Formula & Space group & Case & Method & Remark & Result & measured \\
\hline
AlV$_{3}$N & #63 & in the unit cell of V$_{3}$GaN & r2SCAN meta-GGA & - & average nearest-neighbour interatomic distance 2.101 angstrom; Al-site bond length averaged over the 8 nearest neighbours 2.575 angstrom & - \\
AlNaSiO$_{4}$ & #82 & ordered, space group I$\bar{4}$, 33% unlike pairs & HSE06 hybrid DFT & - & energy per atom referenced to the I$\bar{4}$-ordered phase with 100% unlike pairs 92.77 meV/atom & - \\
SnAgAu$_{2}$ & #160 & - & HSE06 hybrid DFT & - & formation energy from the elements 0.02 eV/atom & - \\
C$_{10}$F$_{22}$ & #2 & - & r²SCAN+D3(BJ) & doubtful & hole effective mass (harmonic mean over directions) 5.113 mₑ & - \\
AlAgMgSe$_{3}$ & #8 & - & HSE06 hybrid DFT & - & average electron effective mass 0.19 mₑ & - \\
ZnAgRhY$_{3}$Mg$_{3}$ & #174 & - & MN12-SX & - & computed band gap 0.00 eV & - \\
NbMnS$_{4}$ & #10 & - & DFT-LDA & doubtful: it relaxed to a cell whose proportions differ from the given one's by over 8% & magnetization M 0.29 Bohr magnetons per atom & - \\
Y$_{2}$GeC & #194 & - & SevenNet-l3i5 (machine-learned potential) & - & compression modulus 81 GPa & - \\
TiSc$_{2}$SrO$_{6}$ & #123 & in the unit cell of SrSc$_{2}$HfO$_{6}$ & HSE06 hybrid DFT & - & computed band gap 0.91 eV & - \\
Cu$_{5}$AuAg$_{2}$ & #38 & - & EAM (force field) & without LO-TO splitting & highest Γ-point phonon frequency 217 cm^-1 & - \\
SnCu$_{6}$ & #166 & - & r²SCAN+SOC & - & density of states within about 0.2 eV of the Fermi energy 0.284 states/eV per atom & - \\
USSe & #62 & under uniaxial strain of +0.5% in the [100] direction & r2SCAN meta-GGA & - & density of states within about 0.4 eV of the Fermi energy 0.481 states/eV per atom; near-E$_{F}$ spin polarization 95.41 %; largest atomic spin magnetic moment 1.926 μB & - \\
GaInAs$_{2}$ & #156 & in the unit cell of InGaSb$_{2}$ & HSE06 hybrid DFT & - & computed band gap 0.00 eV & Ga0.5In0.5As (alloy): band gap = 0.8 eV (polycrystal, 100 K, direct, n = 5e16 to 2.5e18 cm-3, photoconductivity) \\
PbGe$_{2}$Si$_{5}$ & #25 & - & PET-OMat-S (machine-learned potential) & - & volume 23.4 Å^3/atom & - \\
tetragonal CaTiO3 & I4/mcm & -4.5% biaxial strain in the (001) plane, other dimensions held & mBJ & - & computed band gap 3.45 eV & unstrained CaTiO3 (Pnma): band gap = 3.6 eV (approximate) \\
SnSe3 & P4/nmm & - & r2SCAN meta-GGA & - & elastic constant C$_{33}$ 25.73 GPa; elastic constant C$_{44}$ 3.61 GPa; polycrystalline Poisson's ratio ν (Hill average) 0.301 & - \\
C$_{46}$H$_{54}$Si$_{2}$ & #2 & - & rVV10 & - & longest center-to-vertex distance in the Si coordination polyhedron 1.912 angstrom & - \\
RhCo3Ni2Ga6 & I4/mmm & -1.5% biaxial strain in the (110) plane & r2SCAN meta-GGA & - & density of states within about 0.4 eV of the Fermi energy 0.341 states/eV per atom; near-E$_{F}$ spin polarization 9.69 %; largest atomic spin magnetic moment 1.145 μB; strain energy per atom 3.255 meV/atom; mean in-plane stress (negative in compression) -2.710 GPa & - \\
FeMnYGe$_{2}$ & #119 & +0.75% equibiaxial strain in (001) & SevenNet-l3i5 (machine-learned potential) & - & volume 16.7 Å^3/atom & - \\
Bi$_{2}$NiGd & #129 & - & PBEsol+SOC & - & computed band gap 0.00 eV & - \\
Sc5Co4Pb & P4/mmm & - & LDA (VWN) & - & density of states within about 0.2 eV of the Fermi energy 0.591 states/eV per atom; largest atomic spin magnetic moment 0.000 μB & - \\
Be$_{4}$CdS$_{2}$Se$_{3}$ & #119 & - & DFT (PBEsol) & without LO-TO splitting & highest Γ-point phonon frequency 602 cm^-1 & - \\
BiSb2Te3 & P-3m1 & - & SCAN+rVV10 & - & formation energy from the elements -0.10 eV/atom & - \\
Hg$_{2}$CdSSe$_{2}$ & #44 & - & Stillinger-Weber (force field) & - & compression modulus 56 GPa & - \\